DFT results

When an ultrathin sheet of ordered InTe₀.₅Se₀.₅ [C2/m] (2-layer) is calculated with revTPSS, the ionization energy is 5.16 eV. When SnHfO₄(001) surface [P2/c] (thickness t = 7.9 Å) is calculated with DFT-PBE, the ionization energy is 5.94 eV. We ran SCAN on Ga₃AsSb₂(100) surface [I4̄m2] (thickness t = 10.6 Å) and found that its ionization energy is 4.63 eV. When antifluorite potassium hexachloroplatinate(110) surface (thickness t = 6.9 Å) is calculated with BLYP, the ionization energy is 6.54 eV.